The (0 0 1) surface plane of Sc3ReO (scandium rhenium oxide) (C2/m, #12) was studied in r²SCAN, where its electron work function equals 2.54 eV.

Within r2SCAN+rVV10, the (3 1 1) surface plane of Ca4In3Ge4 (calcium indium germanide) (C2/m, #12) is found to have a surface formation energy of 0.77 J/m^2.

Within strained cells' levels (r2SCAN, without spin-orbit coupling), Cu2InAlS4 (copper indium aluminum sulfide) (I-4, #82) is found to have a conduction-band deformation potential of 5.3 eV.

InGe2Te3 (Immm) was studied in r2SCAN, for the best-conducting or the mean polarisation (remark: above a zero of ε1 at 0.55 eV that is too damped to count), where its lowest plasmon energy (best-conducting or mean polarization) equals 15.43 eV.